| crystal | system | method | remark | ¹⁷O isotropic hyperfine coupling constant [MHz] | ¹⁷O anisotropic HFCC A$_{aniso}$ (A∥ = A$_{iso}$ + 2A_aniso) [MHz] |
|---|---|---|---|---|---|
| low quartz (SiO$_2$) | oxygen self-interstitial paired with the oxygen self-interstitial, charge 0, spin 1, about C1 symmetry, nucleus: O with 2 Si at 1.61 to 1.62 Å, 3.2 Å from the atom with the most spin | r²SCAN on HSE06 geometries | in a test radical the isotropic part was over 25% off the all-electron value | -1.60 | -1.13 |